Calculated properties

When p-type transport in SrBa$_2$B$_2$S$_6$ (C2/m) is calculated with r2SCAN+SOC, the 300 K Seebeck coefficient when doped to 1e+18 carriers per cubic centimeter is 571 μV/K, the 300 K Seebeck coefficient when doped to 1e+19 carriers per cubic centimeter is 374 μV/K, the 300 K Seebeck coefficient when doped to 1e+20 carriers per cubic centimeter is 184 μV/K and the 300 K Seebeck coefficient when doped to 1e+21 carriers per cubic centimeter is 56 μV/K. When CsIn$_7$S$_9$ (cesium indium sulfide) (Pmmn) is calculated with r2SCAN+rVV10, the Cs-projected ⟨ω$_{ph}$⟩ is 51 cm^-1, the In-projected ⟨ω$_{ph}$⟩ is 119 cm^-1 and the S-projected ⟨ω$_{ph}$⟩ is 235 cm^-1. When Sr2P2TeO9 (P-1) (at 300 K) is calculated with r2SCAN, the 50% thermal conductivity accumulation frequency at 100 nm grain size is 50 cm^-1 and the 90% thermal conductivity accumulation frequency at 100 nm grain size is 198 cm^-1. We ran HSE06+SOC on conduction electrons in PdPt$_3$Se$_8$ (palladium platinum selenide) (R$\bar{3}$m) and found that its maximum PF/τ at 300 K is 6.1 ×10¹⁰ W/(m K² s), its maximum PF/τ at 600 K is 16 ×10¹⁰ W/(m K² s) and its maximum PF/τ at 900 K is 29 ×10¹⁰ W/(m K² s).